Calculated properties

At the DFT (r2SCAN) level, InGaZnO4 (R3m) with W on 4% of the Ga sites (4.9×10²⁰ cm⁻³) (crystal with Ga and Zn in separate layers, periodic array of neutral dopants, at the undoped r2SCAN lattice, site symmetry 3m, no spin-orbit coupling) (remark: not checked against measurements; another form is close in energy, and other methods may prefer it) shows a band-center energy of the second-lowest W d level in the majority-spin conduction band, referenced to the VBM of 3.61 eV, an E − E$_V$ at the bottom of the second-lowest majority-spin W d conduction-band level of 3.47 eV, a top of the next-to-lowest majority-spin-channel W d band inside the conduction band, referenced to the VBM of 3.71 eV, a fractional occupancy of the second-lowest W d-derived level in the conduction band, majority spin of 0.0 % and a share on W of the second-lowest majority-spin W d level in the conduction band of 52 %.